| crystal | space group | system | theory | remark | result |
|---|---|---|---|---|---|
| intermediate of the gas-phase ligand exchange NbCp(CO)4 + AlCl3 → NbCl(CO)4 + AlCpCl2 | - | spin multiplicity 1, containing both the breaking and the forming bonds | ωB97X-D3(BJ) | - | entropy with respect to the infinitely separated reactants (298 K, 1 bar) -183.7 J/(mol K); internuclear distance R(Nb–Cl) of the additional bond between the two reactant fragments 2.69 Å; Mayer bond order of the extra niobium–chlorine bond connecting the two reactant fragments 0.42; Σq_Hirshfeld (atoms of reactant 1) 0.08 e |
| (0001) surface of β-Si3N4 terminated by NH2 (6.0 nm⁻²) and NH (6.0 nm⁻²) | - | etch step (*N)2(*NH)Si(CH3) + HF(g) + H2O(g) → (*N)2(*NH)SiF + CH4(g) + H2O(g) (HF replacing CH3, with H2O as the proton's relay), in-plane cell area of 1.50 nm² | transition-state theory on HSE06-D3(BJ)//r2SCAN+rVV10 with a ωB97M-V cluster correction | r2SCAN+rVV10 missed its lab check on barriers; a proton is already shared or passed in the adsorbed state | log10(k/s⁻¹) for barrier crossing from the adsorbed state at 25 °C -23.5 |
| O4SiZr | I41/amd, no. 141 | Y-vacancy pair (Y_Zr–V_O), charge 0, spin 1/2, about Cs symmetry, nucleus: Zr with 7 O at 2.08 to 2.25 Å, 3.14 Å from the atom with the most spin | r2SCAN on HSE06 geometries | this charge is never the stable one; the isotropic part is numerically unsure by about 3 MHz; the isotropic part lacks core polarization; in a test radical the isotropic part was over 25% off the all-electron value | ⁹¹Zr Fermi contact term A_iso 5.40 MHz |
| Pca2₁ Hf0.5Zr0.5O2 with Mg on 3.12% and W on 3.12% of the cation sites | - | zero stress, single Hf15Zr15MgWO64 SQS, homogeneous polarization switching via the tetragonal phase | r2SCAN+rVV10 | the tetragonal structure is no minimum here, so the path may pass by others | mean anion shift relative to the cation sublattice 0.564 Å; effective charge of an anion over its travel -1.96 e |
| α-cristobalite SiO2(101) surface with 4.9 single silanol groups per nm² | - | band of the symmetric C-H stretch of CH3 bonded to Si (3 modes per cell) at the reacting site before the step O-SiMe3* + MoO2Cl2 → O-MoO2Cl* + SiMe3Cl (earlier: SiMe3(NMe2) binds at O-H and loses NMe2 as HNMe2), simulation cell of 1.6 nm² | PBEsol | - | mean bond distance of the stretching bonds 1.104 Å |
| Ar at the Mo(001)/TiN(001) coincidence interface | - | one solute per 0.79 nm² of interface, lattice-matched at 8:9 surface cells with a 45° twist, mismatch strain of -0.7% and -0.7% taken up by TiN | PBEsol | not checked against measurements; an idealized interface, with no sites tried inside the TiN | ΔE_seg for the most stable segregation site, bulk Mo substitutional reference (negative = attractive) -3.27 eV |
| otherwise H-covered Si(111) | - | band of the symmetric Si-H stretch of SiH2 bonded to Cl and Si (one mode per cell) at the reacting site after the step SiH2Cl2(g) → SiH2Cl* + Cl* (at two neighbouring top atoms (bare Si and bare Si)), 1.2 nm² cell | rev-vdW-DF2 | the product may have lower forms | ν̃_harm 2131 cm^-1 |
| CH3 adsorbed on Ru(0001) already carrying 9.8 CO adsorbates per square nanometre | - | A = 1.02 nm² | rev-vdW-DF2 | this method missed its lab check on clean surfaces | surface binding energy of the adsorbate, E_b (negative if bound) -2.10 eV; change in adsorption energy relative to the clean surface (positive = weaker binding) 0.39 eV |
| cadmium-doped c-BN (F-43m) (Cd on 3.12% of B sites, 2.7×10²¹ Cd atoms per cm³) | - | neutral dopants in a periodic supercell, undoped r2SCAN lattice parameters, without SOC | r2SCAN | not checked against measurements; the valence band edge is ill-defined | calculated mean energy of the second-lowest minority-spin impurity band in the gap above the valence band edge 0.75 eV; calculated band bottom of the second-lowest minority spin impurity band in the band gap above the valence band maximum 0.65 eV; calculated top of the second-lowest minority-spin impurity band in the gap above the valence band edge 0.88 eV; filling of the second-lowest minority-spin dopant-induced band in the gap 51 %; fraction on Cd of the second-lowest minority-spin impurity band in the band gap 20 %; 2nd-lowest minority-spin in-gap IB weight on Cd's neighbors 42 % |
| reactant-complex minimum on the gas-phase potential energy surface for the oxidative addition IrH(PF3)3 + HI → IrH2I(PF3)3 | - | multiplicity: singlet | ωB97X-D3(BJ) | - | entropy with respect to the infinitely separated reactants (298 K, 1 bar) -143.6 J/(mol K); Σq_Hirshfeld (atoms of reactant 1) -0.23 e |
| CH3I on the Mo/Si-terminated (110) surface of tetragonal MoSi2 | - | - | RPBE//rev-vdW-DF2 | the same calculation in rev-vdW-DF2 missed its lab check | surface binding energy of the adsorbate, E_b (negative if bound) -0.36 eV; ΔE_f (vs. CH4(g), HI(g), H2(g)) 0.38 eV |
| amorphous In-Ga oxide (In:Ga = 3:1) | - | In atom (bonded to 5 O and 1 H; to 5 O without the defect; 2.07 Å from the defect) at interstitial H (charge -1; as H on metal; nearest metals In at 2.0 Å, In at 2.1 Å, In at 2.1 Å, In at 2.4 Å and In at 4.0 Å) | r2SCAN | not checked against measurements; a learned potential made the glass; usually not the lowest form at this charge; without the cell's charged background, about 0.2 eV higher per unit of positive charge; with the core hole its sign may differ | In 1s binding energy shift in the initial-state approximation, relative to the In mean in the pristine film -0.23 eV; In 1s binding energy shift without final-state effects, relative to the same atom in the absence of the defect -0.03 eV |
| AlN | - | Y-vacancy pair (Y_Al–V_Al), charge -2, spin 1/2, about Cs symmetry, nucleus: Al with 5 N at 1.86 to 2.23 Å, 1.86 Å from the atom with the most spin | HSE06 | - | ²⁷Al nuclear quadrupole coupling constant (NQCC) 8.88 MHz; electric field gradient asymmetry parameter 0.07; local spin population from Voronoi analysis -0.009 electrons; s-orbital spin population in the atom's PAW sphere -0.004 electrons; local p-channel spin population (PAW-sphere projection) -0.007 electrons |
| Cl_ad on the Al-terminated Al3Ti(110) slab already carrying 8.6 C adatoms per nm² | - | A = 1.4 nm² | optB88-vdW//rev-vdW-DF2 | the same calculation in rev-vdW-DF2 missed its lab check on clean surfaces; the surface itself rearranges; the layer rearranges into a lower form than its reference; may include a further rebuilding of the surface | surface binding energy of the adsorbate, E_b (negative if bound) -4.55 eV; change in adsorption energy relative to the clean surface (positive = weaker binding) -0.85 eV |
| (-111) facet of monoclinic HfO2 hydroxylated to 2.3 terminal and 2.3 bridging OH sites per nm² | - | band of the Hf-O stretch of OH bonded to Al and Hf (one mode per cell) at the reacting site after the step O-H* + AlMe3 → O-AlMe2* + CH4, simulation cell of 1.3 nm² | r2SCAN+rVV10 | the product may have lower forms | mean bond distance of the stretching bonds 2.170 Å; axial component of the bond's Cartesian interatomic force constant 5.7 eV/Å² |
| pristine (110) surface of rutile SnO2 | - | ordered monolayer of the thiol C11H25NS (R-SH → RS* + H*, R = 11-aminoundecyl, H* on a surface anion), Γ = 3.11 molecules nm⁻², 2/cell | r2SCAN+rVV10 on rev-vdW-DF2 geometries | this kind of calculation missed its lab check; sensitive to the slab's thickness; such changes were mostly too negative | surface-dipole contribution to the work function change on coating (vacuum-level step, no band bending) -1.17 eV |